r2SCAN gives BaPd3Al2 in P6/mmm a quadrupole coupling size (Pd) of 106 MHz, a highest NQR line (Pd) of 29.5 MHz, a field gradient Vzz (Al) of -2.24 ×10²¹ V/m², a field gradient's asymmetry (Al) of 0.00, a quadrupole coupling size (Al) of 7.94 MHz and a highest NQR line (Al) of 2.38 MHz.
r2SCAN predicts that SrPt3Ge2 in P6/mmm has a unscreened plasma energy of free electrons of 5.75 eV, a least unscreened plasma energy over polarisations of 4.30 eV, a lowest plasmon of 15.20 eV, a plasmonic quality −ε1/ε2 at 633 nm of 0.62, a sunlight absorbed by an opaque piece of 37 % and a daylight through a 10 nm film of 39 %.
r2SCAN predicts that LaRu2SiC in Cmcm has a quadrupole coupling size (Ru) of 80.1 MHz, a highest NQR line (Ru) of 22.9 MHz, a field gradient Vzz (Si) of 1.11 ×10²¹ V/m², a field gradient's asymmetry (Si) of 0.28, a field gradient Vzz (C) of -2.75 ×10²¹ V/m² and a field gradient's asymmetry (C) of 0.21.
r2SCAN+rVV10 predicts that Na2TlScI6 in R3 has a computed least direct gap with spin-orbit coupling of 2.30 eV.
r2SCAN shifted to the HSE06 gap predicts that Ag2BiAlS4 in Pmn21 has a refractive index at long wavelengths of 2.59, an electronic permittivity of 6.69, a refractive index at 589 nm of 2.86, a birefringence at long wavelengths of 0.293, a birefringence at 589 nm of 0.460 and an onset of direct absorption at 1 per μm of 2.44 eV.
r2SCAN+rVV10 predicts that Rb3NaAg2Sb2 in Pm has a formation energy of -0.4 eV per atom.
r2SCAN gives YScZr2As4 in P2/m a nearest neighbours (Zr–As) of 2.72 Å, a nearest neighbours (Sc–As) of 2.77 Å and a nearest neighbours (Y–As) of 2.82 Å.
r2SCAN gives FeZnGe4 in I4/mcm a formation energy of 0.2 eV per atom.
r2SCAN gives NiAsTe in P21/c a resistivity times mean free path along worst axis of 21.3 ×10⁻¹⁶ Ω m².
r2SCAN predicts that ordered Hf0.2Zr0.8Ru in P4/mmm has a bulk modulus of 196 GPa.
r2SCAN+rVV10 predicts that C11H12Br2N2Pd in P-1 has an energy above hull of 273 meV/atom, a cohesive energy of 4.67 eV/atom and a density of 2.34 g/cm³.
In experiments on La3Rh4Pb13 (Pm-3n), the band gap is 0 eV (Pr3Rh4Sn13 type, cP40, a metal, no gap). r2SCAN predicts that La3Rh4Pb13 in Pm-3n has a computed band gap with spin-orbit coupling of 0.00 eV.
r2SCAN+rVV10 predicts that C8H26O4Pt2 in P-1 has a mean Bader charge (Pt) of 1.00 e, a mean Bader charge (H) of 0.06 e, a mean Bader charge (C) of 0.11 e and a mean Bader charge (O) of -1.11 e.
r2SCAN gives Sc6BTe5 in C2/m (remark: metallic, and in good metals electrons carry most of the heat) a bulk over shear modulus of 1.60, a longitudinal sound speed of 4.57 km/s, a transverse sound speed of 2.67 km/s, a mean sound speed of 2.96 km/s, a Debye temperature of 305 K and a minimum lattice thermal conductivity of 0.66 W/(m K).
r2SCAN+rVV10 predicts that C30H22N2 in P-1 has a volume of 9 Å³ per atom.
r2SCAN gives TaNiRu in Cm a shear modulus of 81.6 GPa, a Young's modulus of 221 GPa, a Poisson ratio of 0.36, a density of 13.5 g/cm³, a hydrostatic bulk modulus of 256 GPa and a universal anisotropy index of 1.9.
r2SCAN gives Ca4IrCu in C2/c a formation energy of -0.2 eV per atom.
r2SCAN+U gives BaVO(H2PO4)(PO4)·H2O in P21/c a volume of 11 Å³ per atom.
r2SCAN predicts that Co3Al9Si in P63/mmc has a permittivity at 633 nm (ε1) of -1.2 and a permittivity at 633 nm (ε2) of 29.
r2SCAN+rVV10 predicts that C4H4N4O2 in P21/c has a mean Bader basin volume (C) of 7.8 Å³, a mean Bader basin volume (H) of 4.0 Å³, a mean Bader basin volume (O) of 16.9 Å³ and a mean Bader basin volume (N) of 13.1 Å³.
r2SCAN predicts that AgPH2S4 in P1 has an electron density of states mass of 2.7 m_e, an effective density of conduction states at 300 K of 1.1e+20 per cm³, a distance to the next conduction band of 1.01 eV, a hole mass of 2.3 m_e, a hole density of states mass of 3.8 m_e and an effective density of valence states at 300 K of 1.9e+20 per cm³.
r2SCAN+rVV10 predicts that AuGa4Se7 in Pmn21 has a states at the Fermi level per eV per atom of its element (Au 5d) of 0.47, a states at the Fermi level per eV per atom of its element (Ga 4s) of 0.007, a states at the Fermi level per eV per atom of its element (Ga 4p) of 0.026 and a states at the Fermi level per eV per atom of its element (Se 4p) of 0.52.
r2SCAN+rVV10 gives Cs4Ru2OCl10 in Pbca an electrons per atom (filled shells, Cl 3p) of 5.5 and a band centre from the valence band top (filled shells, Cl 3p) of -2.22 eV.
r2SCAN gives SrAgIn3 in I4mm an absorption of a small sphere in water (400 to 700 nm) of 14 μm²/μm³ and an absorption of a small sphere in water (700 to 1350 nm) of 5.8 μm²/μm³.
r2SCAN gives Ca2NiPt3Ge4 in P-4m2 a permittivity at 633 nm (ε1) of -9.9 and a permittivity at 633 nm (ε2) of 13.
r2SCAN predicts that Ba4ZnSi3 in Pmm2 has a reflectance (450 nm) of 42 %, a reflectance (550 nm) of 38 %, a reflectance (633 nm) of 40 % and a reflectance (650 nm) of 40 %.
r2SCAN gives SrPaS3 in Pnma a volume of 25 Å³ per atom.
r2SCAN predicts that MnPt6Ag in P4/mmm has a formation energy of -0.3 eV per atom.
r2SCAN gives RuRhGaGe in F-43m a states at the Fermi level per eV per atom of its element (Ru 4d) of 0.50, a states at the Fermi level per eV per atom of its element (Rh 4d) of 0.30, a states at the Fermi level per eV per atom of its element (Ga 4s) of 0.038, a states at the Fermi level per eV per atom of its element (Ga 4p) of 0.046, a states at the Fermi level per eV per atom of its element (Ge 4s) of 0.061 and a states at the Fermi level per eV per atom of its element (Ge 4p) of 0.044.
r2SCAN gives NaBa3Ru2O9 in P63/mmc a states at the Fermi level per eV per atom of its element (Ba 5d) of 0.053, a states at the Fermi level per eV per atom of its element (Ru 4d) of 0.90 and a states at the Fermi level per eV per atom of its element (O 2p) of 0.27.
r2SCAN gives SrAu4Al4 in I4/m a states at the Fermi level of 0.19 per eV per atom.
r2SCAN+rVV10 gives Rb2PaUS6 in Fm-3m an energy above hull of 1 meV/atom, a cohesive energy of 5.02 eV/atom, a density of 4.88 g/cm³ and a formation energy with spin-orbit coupling of -1.731 eV/atom.